{"compound": "Sn₂PtSe₆", "space_group": "C2/m, #12", "method": "HLE17", "theoretical E_g [eV]": 0.90}
{"compound": "(0 1 0)-oriented Sc₆NiZn₅ surface", "space_group": "Cmmm, #65", "system": "13.9 Å film", "method": "HSE06", "theoretical E_g [eV]": 0.00}
{"compound": "(3 1 1)-oriented CaF2-type NiSi₂ surface", "system": "9.8 Å film", "method": "HSE06", "theoretical E_g [eV]": 0.00}
{"compound": "(1 0 0)-oriented BaRh₂GeP surface", "space_group": "I4mm, #107", "system": "4.0 Å film", "method": "r²SCAN", "theoretical E_g [eV]": 0.00}
{"compound": "(1 1 0)-oriented Pb₄SSe₂Te surface", "space_group": "P4/mmm, #123", "system": "6.2 Å film", "method": "HISS+SOC", "theoretical E_g [eV]": 1.31}
{"compound": "InP", "system": "(100) film, about 14 Å thick, with Sb for the outermost P", "method": "HSE06", "theoretical E_g [eV]": 0.82}
{"compound": "Sn4PtS9Se", "space_group": "Cm", "system": "sheet, 1 layer", "method": "HSE06+D3(BJ)", "theoretical E_g [eV]": 2.46}
{"compound": "Al₃B₂P₄As", "space_group": "Cm, #8", "method": "HSE06", "theoretical E_g [eV]": 1.23}
{"compound": "Nb2Au3", "space_group": "I4/mmm", "system": "(110) surface, 8.1 Å film", "method": "r²SCAN", "theoretical E_g [eV]": 0.00}
{"compound": "(0 1 0)-oriented Ag₂SnSe₃ surface", "space_group": "Fdd2, #43", "system": "19.2 Å film", "method": "N12-SX", "theoretical E_g [eV]": 0.95, "expt.": "bulk Ag2SnSe3 (phase not stated): band gap = 0.81 eV (293 K, photoelectric measurements)"}
{"compound": "YIr₂P₂", "system": "(100)-cut slab, about 8 Å thick (on the ordered crystal's own axes)", "method": "HSE06", "theoretical E_g [eV]": 0.00}
{"compound": "(1 0 0)-oriented Pb₅S₃SeTe surface", "space_group": "Imm2, #44", "system": "8.5 Å film", "method": "LDA", "theoretical E_g [eV]": 0.62}